YMgZn4 (F-43m) by r²SCAN => Im ε_inter at ħω = 0.5 eV 25, Im ε_inter at ħω = 0.75 eV 40, Im ε_inter at ħω = 1 eV 73, Im ε_inter at ħω = 1.25 eV 43, Im ε_inter at ħω = 1.5 eV 45, Im ε_inter at ħω = 2 eV 26
Mg3RhPd (Cmcm) by r²SCAN => Im ε_inter at ħω = 0.5 eV 72, Im ε_inter at ħω = 0.75 eV 47, Im ε_inter at ħω = 1 eV 37, Im ε_inter at ħω = 1.25 eV 27, Im ε_inter at ħω = 1.5 eV 17, Im ε_inter at ħω = 2 eV 14
As2IrNiSr (I-4m2) by r²SCAN => Im ε_inter at ħω = 3 eV 8.0, Im ε_inter at ħω = 5 eV 6.7
Hf2La3N6 (I4/mmm) by r²SCAN => Im ε_inter at ħω = 0.5 eV 3.6, Im ε_inter at ħω = 0.75 eV 0.88, Im ε_inter at ħω = 1 eV 1.7, Im ε_inter at ħω = 1.25 eV 2.7, Im ε_inter at ħω = 1.5 eV 1.5, Im ε_inter at ħω = 2 eV 2.1
AgY4Zn3 (P4/mmm) by r²SCAN => Im ε_inter at ħω = 0.5 eV 39, Im ε_inter at ħω = 0.75 eV 32, Im ε_inter at ħω = 1 eV 23, Im ε_inter at ħω = 1.25 eV 17, Im ε_inter at ħω = 1.5 eV 19, Im ε_inter at ħω = 2 eV 15
Cu2Sr4Zn3 (C2/m) by r²SCAN => Im ε_inter at ħω = 3 eV 4.5, Im ε_inter at ħω = 5 eV 3.0
PdSb4 (P21/c) by r2SCAN+rVV10 => Im ε_inter at ħω = 0.5 eV 52, Im ε_inter at ħω = 0.75 eV 30, Im ε_inter at ħω = 1 eV 28, Im ε_inter at ħω = 1.25 eV 27, Im ε_inter at ħω = 1.5 eV 27, Im ε_inter at ħω = 2 eV 25
Li2Au2GaGe (P-6m2) by r²SCAN => Im ε_inter at ħω = 3 eV 10, Im ε_inter at ħω = 5 eV 4.0
MgNiRh4Ga2 (P4/mmm) by r²SCAN => Im ε_inter at ħω = 0.5 eV 27, Im ε_inter at ħω = 0.75 eV 30, Im ε_inter at ħω = 1 eV 38, Im ε_inter at ħω = 1.25 eV 38, Im ε_inter at ħω = 1.5 eV 31, Im ε_inter at ħω = 2 eV 23
In3Rh2Ti3 (P-62m) by r²SCAN => Im ε_inter at ħω = 0.5 eV 68, Im ε_inter at ħω = 0.75 eV 56, Im ε_inter at ħω = 1 eV 53, Im ε_inter at ħω = 1.25 eV 44, Im ε_inter at ħω = 1.5 eV 34, Im ε_inter at ħω = 2 eV 20
Ca3Cu2Sn3 (Cmcm) by r²SCAN => Im ε_inter at ħω = 0.5 eV 22, Im ε_inter at ħω = 0.75 eV 20, Im ε_inter at ħω = 1 eV 15, Im ε_inter at ħω = 1.25 eV 14, Im ε_inter at ħω = 1.5 eV 18, Im ε_inter at ħω = 2 eV 20
AlInZn2Zr2 (P-6m2) by r²SCAN => Im ε_inter at ħω = 0.5 eV 56, Im ε_inter at ħω = 0.75 eV 32, Im ε_inter at ħω = 1 eV 27, Im ε_inter at ħω = 1.25 eV 24, Im ε_inter at ħω = 1.5 eV 21, Im ε_inter at ħω = 2 eV 18
Al2Pd9Sb (P4/mmm) by r²SCAN => Im ε_inter at ħω = 3 eV 13, Im ε_inter at ħω = 5 eV 5.6
Ag2Ga5Al5 (C2/m) by r²SCAN => Im ε_inter at ħω = 3 eV 8.2, Im ε_inter at ħω = 5 eV 1.9
Pd2RhSn4 (R-3m) by r²SCAN => Im ε_inter at ħω = 3 eV 14, Im ε_inter at ħω = 5 eV 7.8
Ti4AlSn (C2/m) by r²SCAN => Im ε_inter at ħω = 3 eV 17, Im ε_inter at ħω = 5 eV 8.4